Crystal	Symmetry	Case	Functional	Remark	Result
AlN with dual cation substitution by Zn (4.17%) and Si (4.17%) in the layered-hexagonal (h-BN-type) phase, layers held planar	-	stress-free, one quasi-random Al44Zn2Si2N48 cell	r2SCAN+rVV10	-	effective coordination number around Al 4.6; average first-shell bond length of Al 1.943 angstrom; effective coordination number around Zn 4.7; average first-shell bond length of Zn 2.050 angstrom; effective coordination number around Si 4.5; average first-shell bond length of Si 1.840 angstrom
interstitial H in amorphous InGaZnO4 of low density (4.75 g/cm³)	-	mean over samples	HSE06 + transition-state theory with r2SCAN prefactors	a learned potential made the glass; the activation energy is too high, to judge by measurements	log10 diffusion coefficient (cm²/s) of the defect with charge +1 at T = 100 °C -21.8; log10 diffusion coefficient (cm²/s) of the defect with charge +1 at T = 200 °C -17.5; log10 diffusion coefficient (cm²/s) of the defect with charge +1 at T = 300 °C -14.7; log10 diffusion coefficient (cm²/s) of the defect with charge +1 at T = 400 °C -12.8
cubic scandia	Ia-3, no. 206	hydrogen–vacancy defect pair (H_i–V_Sc), charge -2, on the Sc site with 6 O at 2.08 to 2.16 Å, atom: O with 3 Sc at 1.97 to 2.06 Å, 2.4 Å from the defect	HSE06 ΔSCF on r2SCAN geometries	such values missed their lab check	O 1s binding energy shift with respect to the pristine bulk -1.27 eV
H2O adsorbate on Rh(111)	-	-	optB88-vdW//rev-vdW-DF2	the same calculation in rev-vdW-DF2 missed its lab check	binding energy to the surface (negative if bound) -0.51 eV
half-monolayer (2×1) phase of O in triply coordinated sites on Mo(110)	-	C atom (in C2H5; bonded to 3 H and C) of reacted ZnEt2 (split into C2H5Zn (on Mo) and C2H5 (on Mo)), coverage 0.89 per nm²	RPBE ΔSCF on r2SCAN+rVV10 geometries	its lab check passed, but had no case like this; other products may be lower	BE(C 1s) relative to the Fermi edge with single-line experimental calibration 284.15 eV
a-HfO2 (6.7 OH/nm²)	-	full inhibitor layer of HCOOH (bound by HCOOH + OH* → CHO2* + H2O), 1.19 nm² cell, 6.7 molecules per nm²	r2SCAN+rVV10	one patch of a glass that a learned potential made	mean surface-adsorbate O-Hf bond length 2.27 angstrom; mean surface-adsorbate C-Hf bond length 2.68 angstrom; average total Bader charge of the largest chemisorbed fragment of a molecule -0.75 e; shift in the slab cell's dipole moment on inhibitor coverage, relative to the uninhibited surface (positive end towards vacuum counted as positive) -0.06 e Å
a free-standing (001) film of 2 cation layers cut from monoclinic (P21/c) ZrO2	-	with 2 H2O taken up on each face per 27 Å² cell	HSE06 on r2SCAN+rVV10 geometries	the same calculation in r2SCAN+rVV10 missed its lab check	γ_surf (mean of both faces, relative to the crystal and free H2O at 0 K) 0.02 J m⁻²; E_ads per H2O on the clean slab (negative if exothermic) -1.402 eV
a-Al2O3 (7.2 OH/nm²)	-	tricarbonyl(trimethylenemethane)ruthenium adsorbed on a full inhibitor layer of (dimethylamino)trimethylsilane (bound by SiMe3(NMe2) + H* → SiC3H9* + C2H7N; 2.7 per nm²), less one molecule per cell,, 1.11 nm² cell	transition-state theory on rev-vdW-DF2//r2SCAN+rVV10	not checked against measurements; one patch of a glass that a learned potential made; the slab has a lower form; with estimated vibrations	Arrhenius E_a for molecular desorption at 250 °C 0.48 eV; decadic logarithm of the molecular desorption rate constant in s⁻¹ at 150 °C 11.8; decadic logarithm of the molecular desorption rate constant in s⁻¹ at 250 °C 12.9